Calculated properties

r²SCAN with HSE06 band edges predicts that V_O in Ba₂Zr₇O₁₆ [R3̄, rhombohedral] (site 18f at 0.01 0.29 0.14) (remark: further charges may be stable) has a (2+/+) level relative to the valence band maximum of 3.69 eV, a (2+/+) level's depth below the conduction band minimum of 1.73 eV, a (+/0) level relative to the valence band maximum of 3.97 eV and a (+/0) level's depth below the conduction band minimum of 1.45 eV. r²SCAN+rVV10 gives V_Ga⁰ in chalcopyrite copper gallium telluride [I4̄2d, tetragonal] (Ga-rich) a formation energy without structural relaxation of 2.14 eV. r²SCAN+rVV10 with HSE06 band edges gives Sb_Ge in high-temperature germanium diselenide (site 4e at 0.16 0.5 0.3) a (+/0) level relative to the valence band maximum of 1.02 eV, a (+/0) level's depth below the conduction band minimum of 1.42 eV, a (0/-) level relative to the valence band maximum of 1.52 eV and a (0/-) level's depth below the conduction band minimum of 0.92 eV. r²SCAN predicts that a neutral Mn vacancy in Mn4Co11Ga5 [R-3m] (site 6c at 0 0 0.2, Mn-rich) (remark: ends as Co on Mn's site beside a vacancy of Co) has a defect formation enthalpy ΔHf of 1.45 eV. r²SCAN with HSE06 band edges predicts that F on O's site in TlAlSiO4 [Pnma] (site 4c at 0.01 0.25 0.56, in the growth that favours it most) (remark: further charges may be stable) has a formation energy (charge +1, Fermi level at VBM) of -2.15 eV and a formation energy (charge -1, Fermi level at VBM) of 7.36 eV. r²SCAN+rVV10 gives RbHg₂NpBr₈ [P1̄, triclinic] a minimum mercury–bromine bond distance d_min of 2.52 Å, a minimum neptunium–bromine bond distance d_min of 2.87 Å and a minimum rubidium–bromine bond distance d_min of 3.45 Å. r²SCAN+U predicts that the Ca₂ScWO₆(001) surface [P2₁/c, monoclinic] (Ca₂O₂-terminated, with 2 O beneath, from the bulk band edges) has a CBM depth below vacuum of 1.45 eV. r²SCAN+rVV10 predicts that ZrTe5 [Cm] has an E_exf of 18.1 meV/Å^2, a per-atom exfoliation energy of 84 meV per atom and an electrostatic potential step across the monolayer of 0.02 eV. r²SCAN+rVV10 predicts that the (210) surface of Cd4TeSe3 [P-43m] (ending in Se (out of TeSe) over Cd, half a plane of Se and Cd and, on the other side, ending in half a plane of Se over Cd, Te (out of TeSe) and Cd) has a surface energy averaged over both terminations of 0.65 J m⁻², an E − E_VBM of occupied surface states of 0.64 eV and a mean tensile surface stress averaged over in-plane directions of 0.2 N/m. HSE06 gives the (V_F + O_F) complex in calcium fluoride [Fm3̄m, cubic] an E_bind (> 0 is attractive) for (O_F–V_F)⁺ from O_F⁰ + V_F⁺ of 0.18 eV, an E_bind (> 0 is attractive) for (O_F–V_F)⁰ from O_F⁻ + V_F⁺ of 0.66 eV, an E_bind (> 0 is attractive) for (O_F–V_F)⁻ from O_F⁻ + V_F⁰ of 0.06 eV and an E_bind (> 0 is attractive) for (O_F–V_F)²⁻ from O_F⁻ + V_F⁻ of -0.59 eV. r²SCAN gives the random-alloy phase of Zn₀.₇₅Mg₀.₂₅GeO₃ [R3̄, rhombohedral] a V/N of 9.8 Å³/atom. HSE06 gives V_Ba in Ba₄La₃F₁₇ [P1, triclinic] (site 1a at 0.04 0.63 0.79) (remark: further charges may be stable) a (-/2-) level relative to the valence band maximum of 1.34 eV and a (-/2-) level's depth below the conduction band minimum of 6.93 eV. r²SCAN+rVV10 gives the (100) surface of ThSb [Fm-3m] (ending in ThSb over ThSb) a WF of 3.48 eV. r²SCAN predicts that the La₃CuO₆(110) surface [P2/m, monoclinic] (O-terminated, with O and LaO beneath) has an outward displacement of the outermost O atoms relative to the slab centre of -0.28 Å. r²SCAN predicts that the cubic strontium magnesium tungstate(100) surface (Sr₂O₂-terminated, with MgWO₄ beneath, from the bulk band edges) has an E_vac − E_VBM of 4.91 eV. HSE06 gives diffusion of interstitial In in rock-salt magnesium oxide [Fm3̄m, cubic] (charge state +3) (remark: In r2SCAN a form with the displaced host atom further from the guest, or the host further rearranged, lies up to 0.9 eV below the lowest compact form) a migration barrier for 3D diffusion of 1.58 eV. r²SCAN gives the LiYbCu₂P₂(011̄1) surface [P3̄m1, trigonal] (terminated by half a layer of Li, with Cu beneath) an outward displacement of the outermost Li atoms relative to the slab centre of 0.02 Å. r²SCAN+rVV10 with HSE06 band edges gives Sᵢ in ordered BaSe₀.₅S₀.₅ [R3̄m, rhombohedral] (in the growth that favours it most) (remark: further charges may be stable) a formation energy (charge +2, Fermi level at VBM) of 0.39 eV, a formation energy (charge +1, Fermi level at VBM) of 0.76 eV, a formation energy (charge 0, Fermi level at VBM) of 1.07 eV and a formation energy (charge -2, Fermi level at VBM) of 6.14 eV. r²SCAN+rVV10 gives the Sr₈N₄S(100) surface [F4̄3m, cubic] (terminated by 2 Sr, with 2 N beneath, from the bulk band edges) an E_vac − E_VBM of 2.74 eV. r²SCAN predicts that the Zr₅TaN₆(131) surface [C2/m, monoclinic] (Zr₅TaN₆-terminated, with Zr₅TaN₆ beneath) has a surface energy σ of 1.50 J m⁻². HSE06 gives Laᵢ in monoclinic lanthanum niobate a (3+/2+) level relative to the valence band maximum of 3.53 eV and a (3+/2+) level's depth below the conduction band minimum of 1.84 eV. r²SCAN gives Cr and Ge on each other's sites in Cr5Ge3 [I4/mcm] (charge: 0) a ΔE for site exchange of a nearby atom pair of 1.26 eV. r²SCAN with HSE06 band edges gives Sr_Ag in silver cobalt oxide [P6₃/mmc, hexagonal] (site 2a at 0 0 0, in the growth that favours it most) (remark: further charges may be stable) a defect formation energy at mid-gap of 3.42 eV. HSE06 predicts that the (11-20) surface of Pr4NS3Cl3 [P63mc] (ending in Cl (out of PrSCl) over PrS (out of PrSCl) and Pr2NSCl, from the bulk band edges) (remark: 4f levels left out) has an E_vac − E_VBM of 6.41 eV. r²SCAN+rVV10 gives the ordered AgTe₁.₅S₀.₅(100) surface [Cc, monoclinic] (terminated by 0.5 Ag (out of AgTe), with Te₂S beneath) a WF of 5.20 eV. HSE06 gives the (Y_Zr + W_Hf) complex in ordered Hf₀.₅Zr₀.₅O₂ [Pc, monoclinic] (an ordered alloy) (remark: some electrons of W_Hf–Y_Zr(-7) may be the host's own; W_Hf–Y_Zr(-7) may not be converged; shallow levels aren't counted) a min. stable charge state of -7 e. r²SCAN predicts that a dilute Fe solute in B82-Zr2Al [P63/mmc] (remark: it replaces Al; with a chemical potential of -1.16 eV for the replaced atom) has a heat of solution with respect to the pure elemental solute of 0.59 eV. r²SCAN+rVV10 gives the dilute limit of Co doping in bismuth-I (remark: it replaces Bi) a heat of solution with respect to the pure elemental solute of 2.26 eV, an enthalpy of dissolution per solute atom at saturation of 2.26 eV, a relaxation volume ΔV_rel of -28.8 Å³ per solute atom and an impurity moment μ_imp of 1.7 μB. r²SCAN+rVV10 gives the BaRuGe(001) surface [P4/nmm, tetragonal] (Ba-terminated, with Ge beneath) an outward displacement of the outermost Ba atoms relative to the slab centre of 0.07 Å. HSE06 predicts that O vacancy in Sr2Ca(BO3)2 [R-3m] (remark: further charges may be stable; The perfect crystal gains by a distortion that a defect or a carrier set off in another calculation, so it is probably unstable at 0 K, and these numbers are for the undistorted form) has a (2+/+) level relative to the valence band maximum of 2.81 eV, a (2+/+) level's depth below the conduction band minimum of 2.41 eV, a (+/0) level relative to the valence band maximum of 3.04 eV and a (+/0) level's depth below the conduction band minimum of 2.18 eV. r²SCAN with HSE06 band edges gives Si on Ge's site in Ca2GeSiN4 [I-4] (in equilibrium with the phases into which the crystal would decompose) (remark: further charges may be stable) a defect formation energy at mid-gap of -0.04 eV. r²SCAN gives the Ca₃Ag₂Zn(100) surface [P4/mmm, tetragonal] (terminated by half a layer of Ag₂Zn, with 3 Ca beneath) a mean of the two principal surface stresses (tension positive) of 0.2 N/m.